CaMn0.25V0.75O3 (space group Pnma, no. 62), substitutionally disordered alloy / r2SCAN+U / average nearest-neighbor distance d(V–O): 1.92 Å / average nearest-neighbor distance d(Mn–O): 1.97 Å
BaBi0.75Zr0.25O3 (space group Pm-3m, no. 221), substitutionally disordered alloy / DFT (r2SCAN) / average nearest-neighbor distance d(Zr–O): 2.11 Å / average nearest-neighbor distance d(Bi–O): 2.21 Å
Nb0.5Ta0.5 (space group Im-3m, no. 229), substitutionally disordered alloy / DFT (r2SCAN) / mean nearest-neighbour Ta–Ta distance: 2.87 Å / average nearest-neighbor distance d(Ta–Nb): 2.86 Å / mean nearest-neighbour Nb–Nb distance: 2.85 Å
NiAl0.233Zn0.767 (space group Pm-3m), random alloy / DFT (r2SCAN) / average nearest-neighbor distance d(Ni–Al): 2.46 Å / average nearest-neighbor distance d(Ni–Zn): 2.47 Å
YNi0.524Pd0.476Al (space group P-62m, no. 189), substitutionally disordered alloy / DFT (r2SCAN) / average nearest-neighbor distance d(Y–Pd): 2.94 Å / average nearest-neighbor distance d(Y–Ni): 2.88 Å / average nearest-neighbor distance d(Pd–Al): 2.71 Å / average nearest-neighbor distance d(Ni–Al): 2.64 Å
Gd2Si0.25Ge0.75O5 (space group P2_1/c, no. 14), substitutionally disordered alloy / DFT (r2SCAN) / average nearest-neighbor distance d(Si–O): 1.64 Å / average nearest-neighbor distance d(Ge–O): 1.75 Å
In1.792Lu0.208O3 (space group Ia-3), random alloy / DFT (r2SCAN) / average nearest-neighbor distance d(In–O): 2.19 Å / average nearest-neighbor distance d(Lu–O): 2.22 Å
SrSi0.125Ge0.875O3 (space group C2/c), random alloy / DFT (r2SCAN) / average nearest-neighbor distance d(Si–O): 1.64 Å / average nearest-neighbor distance d(Ge–O): 1.76 Å
Ag0.75Cu2.25AsS4 (space group Pmn2_1, no. 31), substitutionally disordered alloy / DFT (r2SCAN) / average nearest-neighbor distance d(Cu–S): 2.30 Å / average nearest-neighbor distance d(Ag–S): 2.50 Å
Y3Ga0.75Al0.25C (space group Pm-3m, no. 221), substitutionally disordered alloy / DFT (r2SCAN) / average nearest-neighbor distance d(Y–Ga): 3.44 Å / average nearest-neighbor distance d(Y–Al): 3.45 Å
Sn0.75Fe0.25Pt3 (space group Pm-3m, no. 221), substitutionally disordered alloy / DFT (r2SCAN) / average nearest-neighbor distance d(Fe–Pt): 2.78 Å / average nearest-neighbor distance d(Sn–Pt): 2.84 Å
Cu2CdGeTe2Se2 (space group I-42m), random alloy / r2SCAN+rVV10 / average nearest-neighbor distance d(Cu–Te): 2.55 Å / average nearest-neighbor distance d(Cu–Se): 2.41 Å / average nearest-neighbor distance d(Cd–Te): 2.81 Å / average nearest-neighbor distance d(Cd–Se): 2.67 Å / average nearest-neighbor distance d(Ge–Te): 2.61 Å / average nearest-neighbor distance d(Ge–Se): 2.43 Å
In2O2.938Se0.062 (space group Ia-3, no. 206), substitutionally disordered alloy / DFT (r2SCAN) / average nearest-neighbor distance d(In–O): 2.20 Å / average nearest-neighbor distance d(In–Se): 2.51 Å
CaPt0.75Ir0.25O3 (space group Cmcm, no. 63), substitutionally disordered alloy / DFT (r2SCAN) / average nearest-neighbor distance d(Ir–O): 2.02 Å / average nearest-neighbor distance d(Pt–O): 2.04 Å
Nb0.5Ta0.5ON (space group P2_1/c, no. 14), substitutionally disordered alloy / DFT (r2SCAN) / average nearest-neighbor distance d(Ta–O): 2.07 Å / average nearest-neighbor distance d(Ta–N): 2.11 Å / average nearest-neighbor distance d(Nb–O): 2.09 Å / average nearest-neighbor distance d(Nb–N): 2.11 Å
Ca0.5Y0.5TiO3 (space group Pnma, no. 62), substitutionally disordered alloy / r2SCAN+U / average nearest-neighbor distance d(Y–O): 2.43 Å / average nearest-neighbor distance d(Ca–O): 2.51 Å